Calculated properties

[one-shot HSE06 on r2SCAN+rVV10 orbitals and geometries] a free-standing (011) film of 8 cation layers cut from monoclinic (P21/c) HfO2, with 3 × (O added as a peroxide) on each face per 37 Å² cell (remark: not checked against measurements; the k-mesh can miss a band edge): electron affinity (from the bulk band edge, face with the higher vacuum level) = 3.96 eV, electron affinity (from the bulk band edge, face with the lower vacuum level) = 2.72 eV
[B2GP-PLYP-D3(BJ)//ωB97X-D3(BJ)] gas-phase dissociative ionization e⁻ + TaF4(OiPr) → TaF3(OiPr) + F⁺ + 2 e⁻ (remark: not checked against measurements): thermochemical threshold energy at 0 K = 23.48 eV
[ωB97X-D3(BJ)] transition state for the gas-phase abstraction reaction SiH3N(CH3)2 + H → SiH2N(CH3)2 + H2, doublet path: Si-H distance (breaking bond) = 1.58 Å, Si-H Mayer bond order (breaking bond) = 0.75, H-H distance (forming bond) = 1.25 Å, H-H Mayer bond order (forming bond) = 0.16
[DD-RSH-CAM] HfZrO4 (Cmmm), boron in an interstitial position (B_{i}) (remark: a lower state may be missing; this method missed its lab check): highest stable charge = 3 e
[scalar-relativistic MP2] an isolated pair of neutral Sr and Sn atoms, lowest electronic state found, relative to the separate atoms (remark: not checked against measurements): interaction energy (1.5 Å apart) = 35.22 eV, interaction energy (1.6 Å apart) = 24.60 eV, interaction energy (1.8 Å apart) = 12.12 eV, interaction energy (2 Å apart) = 6.089 eV, interaction energy (2.2 Å apart) = 3.134 eV, interaction energy (2.4 Å apart) = 1.199 eV
[HSE] ZrO2:(Mg,Nb) in the polar Pca2₁ phase, on 3.12% and 6.25% of cation sites respectively, stress-free, one quasi-random Zr29Nb2MgO64 cell, single domain, axis 1 the long one and 3 along the polarization as counted from fluorite (remark: not checked against measurements): elastic constant C11 = 321 GPa, elastic constant C22 = 392 GPa, elastic constant C33 = 388 GPa, elastic constant C23 = 124 GPa, elastic constant C13 = 87 GPa, elastic constant C12 = 119 GPa
[scalar-relativistic PBE0] an isolated pair of neutral Co and Y atoms, lowest electronic state found, relative to the separate atoms (remark: not checked against measurements): interaction energy (1.2 Å apart) = 33.26 eV, interaction energy (1.3 Å apart) = 18.45 eV, interaction energy (1.4 Å apart) = 9.489 eV, interaction energy (1.5 Å apart) = 4.235 eV, interaction energy (1.6 Å apart) = 1.288 eV, interaction energy (1.8 Å apart) = -0.961 eV
[B2GP-PLYP-D3(BJ)//ωB97X-D3(BJ)] gas-phase negative ion formation via e⁻ + RuBr4 → RuBr3⁻ + Br (remark: not checked against measurements): thermochemical threshold energy at 0 K = -1.23 eV
[optB88-vdW//rev-vdW-DF2] Si2Cl6* on Si-terminated TiSi2(021) (C49 phase, cell with a < c < b) (remark: the same calculation in rev-vdW-DF2 missed its lab check): adsorption energy (negative if bound) = -0.64 eV, formation energy (against HCl(g), SiH4(g) and H2(g)) = -5.55 eV
[B3LYP-D4/C-PCM] second intermediate in the aqueous cleavage of the Si-Ge bond of Si(GeH3)2(OH)-GeH3 (a cluster model of SiGe) by F⁻, 3 further explicit waters, etchant at 1 mol/L, associative path; at this point: with the bond broken and a new group on the center: Si-Ge distance (bond to the leaving group) = 3.417 Å, Si-F distance (new bond) = 1.663 Å, angle between the new bond and the bond to the leaving group = 179 degrees
[HSE06 on r2SCAN+rVV10 geometries] AlN:B,Lu (8.33 and 8.33 cat%, respectively), layered hexagonal structure with the layers fixed flat, stress-free, one quasi-random Al40B4Lu4N48 cell (remark: not checked against measurements): highest filled level relative to the wurtzite phase's (aligned at the anions) = 0.95 eV, lowest empty level relative to the wurtzite phase's (aligned at the anions) = -0.03 eV
[transition-state theory on optB88-vdW//r2SCAN+rVV10] bare Ru(0001), reaction [S]* + Ru(tmm)(CO)3 → [S]Ru(tmm)(CO)2* + CO (Ru(tmm)(CO)3 = tricarbonyl(trimethylenemethane)ruthenium) at a full inhibitor layer of benzenethiol (bound by PhSH → C6H5* + S* + ½ H2; 1.9 per nm²), 1.57 nm² cell, gas at 10 Pa (remark: not checked against measurements; an unconfirmed saddle; with estimated vibrations): log10 of the rate constant of the reaction from the adsorbed state in s⁻¹ (250 °C) = -0.9
[PBEsol on r2SCAN geometries] Ta-site Na in amorphous Ru50Ta50, mean over sites (remark: not checked against measurements; a learned potential made the glass; only 2 sites gave a value): substitution energy (against bulk Na and bulk Ta) = 2.82 eV
[ωB97X-D3(BJ)] gas-phase reaction MoCl5 + Si(OH)(OSiH3)3 → Mo(OSi(OSiH3)3)Cl4 + HCl, second reactant: a molecular model of a lone silanol; surface modeled: silica: Mo-O distance (new bond in the first product) = 1.76 Å, Mo-O Mayer bond order (new bond in the first product) = 1.16, Hirshfeld charge on the Mo in the first product = 0.75 e, H-Cl distance (new bond in the second product) = 1.28 Å, H-Cl Mayer bond order (new bond in the second product) = 0.99
[r2SCAN+rVV10] epitaxial W film lattice-matched in plane to bare Ta-terminated θ-TaN(0001): lower principal misfit strain (positive if stretched) (against its own bcc (110)) = -7.3 %, higher principal misfit strain (positive if stretched) (against its own bcc (110)) = 13.5 %, biaxial misfit strain (positive if stretched) (against fcc (111) at the same volume per atom) = 4.0 %
[HSE] germanium dangling bond back-bonded to three oxygen atoms near the interface of GeO2 with Ge(001), 3.7 Å into the amorphous GeO2 from interface 2, total charge 0, reaction: Ge• + NH3 → Ge-NH2 + H (remark: one path at one site in one model; the bonds that change differ from those named; an end point may not be fully relaxed; the end is hardly a minimum; the products have a lower arrangement; not checked against measurements): reverse barrier = 0.01 eV
[PW6B95-D3(BJ)//ωB97X-D3(BJ)] gas-phase ligand exchange via proton transfer MoCl4 + CH3CH(CH3)OH → Mo(CH3CH(CH3)O)Cl3 + HCl (remark: the same calculation in ωB97M-V missed its lab check on activation energies; the saddle lies below the separated products): activation enthalpy at 298 K (from separated reactants, triplet path) = -6.9 kJ/mol
[RPBE//rev-vdW-DF2] SiH3/ScSi(010) (Sc/Si-terminated, axis convention c < a < b) (remark: the same calculation in rev-vdW-DF2 missed its lab check): formation energy (against SiH4(g) and H2(g)) = -0.63 eV
[PW6B95-D3(BJ) on a saddle from the learned potential OrbMol-v2] gas-phase oxygen transfer RhCp + N2O → RhOCp + N2 (remark: not checked against measurements; DFT didn't confirm this saddle): transition-state electronic energy relative to the separated reactants (singlet path) = -8.9 kJ/mol
[r²SCAN] an O vacancy with added N near the interface of orthorhombic Hf0.5Zr0.5O2(100) on amorphous SiO2, 0.3 Å into the orthorhombic Hf0.5Zr0.5O2 from interface 1 (remark: one site in one model; includes a wider rearrangement of the stack; not checked against measurements): binding energy (positive if bound) relative to a free N atom (charge +2 before and after) = 1.76 eV, binding energy (positive if bound) relative to a free N atom (charge +1 before and after) = 4.19 eV, binding energy (positive if bound) relative to a free N atom (Fermi level at the VBM of orthorhombic Hf0.5Zr0.5O2) = 3.31 eV
[self-consistent HSE06 on r2SCAN+rVV10 geometries] short-circuited NiSi2/o-ZrO2/NiSi2 heterostructure (polar Pca2_1 phase, Ni-terminated electrodes, all layers (001)-oriented), 8 cation planes thick, fluorite-type NiSi2 strained to fit the film, abrupt single-domain model, polarization counted from cubic fluorite (remark: the same calculation in HSE06 missed its lab check; the electrode is strained by up to 5.8%; a hybrid is unreliable in the metal): electron barrier (interface that the polarization points away from) = 3.10 eV, electron barrier (interface that the polarization points toward) = 3.02 eV, hole barrier (interface that the polarization points away from) = 2.42 eV, hole barrier (interface that the polarization points toward) = 2.50 eV
[GGA-PBEsol] Si(001)-(2×1) surface terminated with hydrogen except at the reaction site, band of the umbrella of SnH3 bonded to Ge (one mode per cell) at the reacting site after the step SnH4(g) → SnH3* + H* (at the two atoms of one dimer (bare Ge and bare Ge)), 2.4 nm² cell (remark: not checked against measurements; the product may have lower forms): infrared intensity (per cell, field normal to the surface) = 130 km/mol
[CCSD(T)//ωB97X-D3(BJ)] AlH2 + Cl⁻ channel of DEA to gaseous AlH2Cl (remark: not checked against measurements): thermochemical threshold energy at 0 K = 1.62 eV
[harmonic transition-state theory on optB88-vdW//rev-vdW-DF2] the reaction acac* → CH3C(O)CC(CH3)O* + H* on Ru/Si-terminated CsCl-type RuSi(110), acac: acetylacetonate (remark: the same calculation in rev-vdW-DF2 missed its lab check on barriers): log10 of the forward rate constant in s⁻¹ (200 °C) = 8.2, log10 of the forward rate constant in s⁻¹ (300 °C) = 9.2, log10 of the forward rate constant in s⁻¹ (400 °C) = 9.9, log10 of the backward rate constant in s⁻¹ (300 °C, per site at unit coverages) = 6.4